First-principles data

Crystal	Symmetry	Case	Functional	Result
ScTi2Nb5S12	P321	-	r2SCAN meta-GGA	maximum atomic magnetic moment μ_max 0.47 Bohr magnetons; magnetization 0.00 T; abs((N_↑ − N_↓)/(N_↑ + N_↓)) at E_F 0.00 %; energy gain of the FM state over the most stable alternative spin configuration -15 meV per magnetic atom
CMg19N9S2Sb	P6_3/mmc	-	HSE06 hybrid DFT	computed minimum direct band gap 1.54 eV
Sn2VW	P-3m1	-	r2SCAN meta-GGA	crystallographic density D_x 8.14 g cm⁻³; E_compound − E_competing phases 87 meV/atom; E_coh 4.78 eV per atom; density of states at the Fermi level 0.44 per eV per atom
Ge3WN6	P3m1	-	r2SCAN meta-GGA	E_compound − E_competing phases -4 meV/atom
As8CdPb	P-1	(100)-oriented surface	r²SCAN+rVV10	surface energy γ 0.33 J/m2
MoO7ScV	R3m	-	r²SCAN+rVV10	ΔH_f -2.67 eV per atom
Ag5F12Li2	P-1	-	r2SCAN meta-GGA	magnetic moment per atom 0.00 μ_B/atom
Al2CoMn5Ta4	Amm2	-	r2SCAN meta-GGA	cell volume per atom 14.1 A^3/atom